non-crystalline Ga-Zn oxide of metal composition Ga:Zn = 5:1, Ga atom (bonded to 4 O; 3.83 Å from the defect) at an O vacancy holding one H (charge -1; as H on metal; the missing O was bonded to 3 Ga; nearest metals Ga at 1.5 Å, Ga at 1.5 Å, Ga at 1.8 Å, Ga at 3.3 Å and Ga at 3.5 Å) by HSE06 on r2SCAN geometries (remark: such values missed their lab check; a learned potential made the glass; metals trap two of the electrons) => quadrupole coupling C_Q of ⁷¹Ga -17.0 MHz
non-crystalline Ga-Zn oxide of metal composition Ga:Zn = 1:1, Ga atom (neighbours O at 1.85, 1.89, 1.96 and 2.24 Å; H at 1.60 Å; nearest metal Ga at 2.89 Å; 1.6 Å from the defect) at an O vacancy holding one H (charge +1; as H on metal; the missing O was bonded to 2 Ga and 1 Zn; nearest metals Ga at 1.8 Å, Zn at 2.0 Å, Ga at 3.1 Å, Ga at 3.5 Å and Zn at 3.6 Å) by LAK on r2SCAN geometries (remark: such values missed their lab check; a learned potential made the glass) => quadrupole coupling C_Q of ⁷¹Ga 20.5 MHz, field-gradient asymmetry η 0.58
amorphous In-Ga-Zn oxide (In:Ga:Zn = 2:3:1), Ga atom (bonded to 4 O; 2.95 Å from the defect) at an O vacancy (charge +2; the missing O was bonded to 1 In and 2 Ga; nearest metals In at 1.9 Å, Ga at 2.5 Å, Ga at 2.6 Å, Ga at 3.0 Å and Ga at 3.3 Å) by r2SCAN meta-GGA (remark: such values missed their lab check; a learned potential made the glass) => quadrupole coupling C_Q of ⁷¹Ga 15.9 MHz, field-gradient asymmetry η 0.45
non-crystalline Ga₂O₃, Ga atom (bonded to 4 O; 2.97 Å from the defect) at an O vacancy (charge 0; the missing O was bonded to 3 Ga; nearest metals Ga at 2.1 Å, Ga at 2.1 Å, Ga at 2.3 Å, Ga at 3.0 Å and Ga at 3.2 Å) by LAK on r2SCAN geometries (remark: such values missed their lab check; a learned potential made the glass) => quadrupole coupling C_Q of ⁷¹Ga -9.5 MHz
non-crystalline In-Ga oxide of metal composition In:Ga = 1:5, Ga atom (bonded to 4 O; 3.65 Å from the defect) at an O vacancy holding two H (charge +2; as one H on metal and a hydroxyl; the missing O was bonded to 3 Ga; nearest metals Ga at 1.9 Å, Ga at 2.2 Å, Ga at 2.3 Å, In at 3.5 Å and Ga at 3.7 Å) by LAK on r2SCAN geometries (remark: such values missed their lab check; a learned potential made the glass) => quadrupole coupling C_Q of ⁷¹Ga 24.9 MHz
amorphous Ga-Zn oxide (Ga:Zn = 2:1), Ga atom (bonded to 4 O; 3.31 Å from the defect) at an O vacancy (charge 0; the missing O was bonded to 3 Ga; nearest metals Ga at 1.4 Å, Ga at 2.2 Å, Ga at 2.8 Å, Zn at 3.3 Å and Ga at 3.3 Å) by HSE06 on r2SCAN geometries (remark: such values missed their lab check; a learned potential made the glass) => quadrupole coupling C_Q of ⁷¹Ga -14.3 MHz
non-crystalline In-Ga oxide of metal composition In:Ga = 1:2, Ga atom (bonded to 5 O; to 4 O without the defect; 3.08 Å from the defect) at an O vacancy (charge +2; the missing O was bonded to 2 Ga; nearest metals Ga at 1.9 Å, Ga at 2.7 Å, Ga at 2.8 Å, In at 2.8 Å and Ga at 3.1 Å) by LAK on r2SCAN geometries (remark: such values missed their lab check; a learned potential made the glass) => quadrupole coupling C_Q of ⁷¹Ga -9.5 MHz
amorphous In-Ga-Zn oxide (In:Ga:Zn = 1:4:1), Ga atom (bonded to 4 O and 1 H; to 4 O without the defect; 1.92 Å from the defect) at an O vacancy holding one H (charge -1; as H on metal; the missing O was bonded to 1 In and 2 Ga; nearest metals In at 1.8 Å, Ga at 1.8 Å, Ga at 2.4 Å, Ga at 3.2 Å and Ga at 3.3 Å) by HSE06 on r2SCAN geometries (remark: such values missed their lab check; a learned potential made the glass; metals trap two of the electrons, and in HSE06 such forms are almost never as stable as charge +1) => quadrupole coupling C_Q of ⁷¹Ga -14.6 MHz
amorphous In-Ga-Zn oxide (In:Ga:Zn = 3:2:1), Ga atom (bonded to 4 O; 2.88 Å from the defect) at interstitial H (charge -1; as a hydroxyl; nearest metals Ga at 2.3 Å, In at 2.3 Å, In at 2.6 Å, In at 2.9 Å and Ga at 2.9 Å) by r2SCAN meta-GGA (remark: such values missed their lab check; a learned potential made the glass; it may ionize in a larger cell; metals trap two of the electrons, and in HSE06 such forms are almost never as stable as charge +1) => quadrupole coupling C_Q of ⁷¹Ga 15.4 MHz, field-gradient asymmetry η 0.32